Computed values

a-InZnO (In:Zn = 2:1), H atom (neighbours In at 1.80 Å (which has 4 O), In at 1.87 Å (5 O); nearest O at 2.81 and 2.88 Å) at an O vacancy holding one H (charge +1; as H on metal; the missing O was bonded to 3 In; nearest metals In at 1.7 Å, In at 2.0 Å, In at 3.3 Å, Zn at 3.5 Å and In at 3.6 Å); HSE06 on r²SCAN geometries (remark: such values missed their lab check, which had only other elements; a learned potential made the glass; includes a lasting rearrangement of the glass); ²H QCC (C_Q): 0.086 MHz; η (EFG): 0.11
a-InGaO (In:Ga = 2:1), H atom (of a hydroxyl; nearest O at 1.020 and 1.54 Å; its O has In at 2.17 Å (which has 6 O), In at 2.20 Å (6 O), In at 2.44 Å (6 O)) at interstitial H (charge +1; as a hydroxyl; nearest metals In at 2.5 Å, In at 2.6 Å, In at 2.8 Å, Ga at 2.8 Å and In at 3.1 Å); LAK on r²SCAN geometries (remark: such values missed their lab check, which had only other elements; a learned potential made the glass); ²H QCC (C_Q): 0.147 MHz; η (EFG): 0.08
amorphous Ga-Zn oxide (Ga:Zn = 1:2), H atom (of a hydroxyl; nearest O at 1.002 and 1.60 Å; its O has Ga at 1.85 Å (which has 4 O), Zn at 2.00 Å (4 O), Zn at 2.32 Å (5 O)) at interstitial H (charge +1; as a hydroxyl; nearest metals Zn at 2.2 Å, Ga at 2.5 Å, Zn at 2.5 Å, Zn at 2.9 Å and Ga at 3.0 Å); LAK on r²SCAN geometries (remark: such values missed their lab check, which had only other elements; a learned potential made the glass); ²H QCC (C_Q): 0.184 MHz; η (EFG): 0.08
amorphous In-Ga-Zn oxide (In:Ga:Zn = 2:1:3), H atom (neighbours Zn at 1.67 Å (which has 3 O), Zn at 1.69 Å (4 O); nearest O at 2.57 and 2.69 Å) at interstitial H (charge -1; as H on metal; nearest metals Zn at 1.7 Å, Zn at 1.7 Å, Zn at 2.5 Å, Zn at 2.7 Å and In at 3.0 Å); LAK on r²SCAN geometries (remark: such values missed their lab check, which had only other elements; a learned potential made the glass; usually not the lowest form at this charge; includes a lasting rearrangement of the glass; the sign means little, as η is near 1); ²H QCC (C_Q): 0.046 MHz; η (EFG): 0.90
amorphous In-Zn oxide (In:Zn = 1:3), H atom (of a hydroxyl; nearest O at 0.999 and 1.66 Å; its O has Zn at 1.94 Å (which has 4 O), In at 2.06 Å (6 O)) at interstitial H (charge +1; as a hydroxyl; nearest metals Zn at 2.3 Å, Zn at 2.5 Å, In at 2.6 Å, In at 2.9 Å and Zn at 2.9 Å); HSE06 on r²SCAN geometries (remark: such values missed their lab check, which had only other elements; a learned potential made the glass; includes a lasting rearrangement of the glass); ²H QCC (C_Q): 0.193 MHz; η (EFG): 0.09
amorphous In-Ga-Zn-O (In:Ga:Zn = 1:1:4), H atom (of a hydroxyl; nearest O at 0.976 and 2.02 Å; its O has Zn at 1.97 Å (which has 4 O), Zn at 2.08 Å (5 O), Zn at 2.21 Å (5 O)) at interstitial H (charge +1; as a hydroxyl; nearest metals Zn at 2.4 Å, Zn at 2.5 Å, Zn at 2.5 Å, Zn at 2.7 Å and In at 3.2 Å); LAK on r²SCAN geometries (remark: such values missed their lab check, which had only other elements; a learned potential made the glass); ²H QCC (C_Q): 0.263 MHz; η (EFG): 0.03
amorphous In-Ga-Zn-O (In:Ga:Zn = 1:4:1), H atom (neighbours In at 1.83 Å (which has 4 O); nearest O at 2.66 and 2.69 Å) at interstitial H (charge -1; as H on metal; nearest metals In at 1.8 Å, In at 3.0 Å, Ga at 3.1 Å, Ga at 3.2 Å and Ga at 3.2 Å); LAK on r²SCAN geometries (remark: such values missed their lab check, which had only other elements; a learned potential made the glass; usually not the lowest form at this charge; includes a lasting rearrangement of the glass); ²H QCC (C_Q): 0.043 MHz; η (EFG): 0.06
amorphous In-Ga-Zn oxide (In:Ga:Zn = 5:1:6), H atom (of a hydroxyl; nearest O at 0.973 and 1.93 Å; its O has In at 2.26 Å (which has 6 O), In at 2.37 Å (6 O), In at 2.39 Å (5 O)) at interstitial H (charge -1; as a hydroxyl; nearest metals Zn at 2.6 Å, In at 2.7 Å, Ga at 2.8 Å, In at 2.9 Å and In at 2.9 Å); HSE06 on r²SCAN geometries (remark: such values missed their lab check, which had only other elements; a learned potential made the glass; it may ionize in a larger cell; metals trap two of the electrons, and in HSE06 such forms are almost never as stable as charge +1); ²H QCC (C_Q): 0.274 MHz; η (EFG): 0.01